r2SCAN on HSE06 geometries predicts that Li_Al–Sc_Al in wurtzite aluminium nitride (#186) (charge 0, spin 1, about Cs symmetry, nucleus: N with 4 Al at 1.88 to 1.90 Å, 2.92 Å from the atom with the most spin, mean of 2 alike) (remark: in a test radical the isotropic part was over 25% off the all-electron value) has a ¹⁴N Fermi contact hyperfine constant of 1.73 MHz and a nitrogen-14 anisotropic hyperfine parameter (A∥ − a)/2 of 1.27 MHz.